Formula & Symmetry & Method & K_0 [GPa] \\
\hline
Ag4AlAu & Cmmm & r²SCAN & 116 \\
V5GaGe2 & I4/mcm & r²SCAN & 140 \\
Au4Ga3SnSr2 & P-4m2 & r²SCAN & 76 \\
Y4SeS3 & P63/mmc & r²SCAN & 94 \\
hexagonal FeGeNi & - & r²SCAN & 170 \\
CaCuLaS3 & Pnma & r²SCAN & 70 \\
Si2NCl5 & P21/c & r2SCAN+rVV10 & 9 \\
Ga3IrY3 & C2/m & r²SCAN & 86 \\
AsCu3S2Se2 & Fmm2 & r²SCAN & 74 \\
Na2BaCoV2O8 & P-3 & r2SCAN+U & 79 \\
Rh2SnTa & I4/mmm & r²SCAN & 223 \\
Ni3Pt4Ti2 & C2/m & r²SCAN & 230 \\
Ga3Ge2Sr3 & Cmcm & r²SCAN & 45 \\
Sc2Mg3Pt4 & C2/m & r²SCAN & 121 \\
In4Y & Imma & r²SCAN & 56 \\
Sr5Si2N6 & C2/c & r²SCAN & 90 \\